| crystal | system | functional | remark | gallium-69 contact hyperfine constant [MHz] | Ga-69 dipolar hyperfine constant A_dip (A∥ = A_iso + 2A_dip) [MHz] |
|---|---|---|---|---|---|
| alpha-GaN | F-P pair (F_N–P_N), charge +1, spin 1/2, about C1 symmetry, nucleus: Ga with 4 N at 1.94 to 1.95 Å, 3.14 Å from the atom with the most spin | DD-PBE0 on HSE06 geometries | this charge is never the stable one; the isotropic part lacks core polarization | 51.4 | 3.22 |